Simulation summary

## Sn4PbSeTe4 (I4mm)
DFT (PBEsol) results
formation energy: -0.32 eV per atom

## Cd6S3Se2Te (P-4m2)
PET-OMat-S (machine-learned potential) results
elastic tensor component C44: 20.27 GPa
Hill-averaged Poisson ratio: 0.353
polycrystalline longitudinal sound velocity: 3.626 km s⁻¹
transverse acoustic velocity vT in polycrystalline form: 1.726 km s⁻¹
Debye temperature from elastic constants: 188.2 K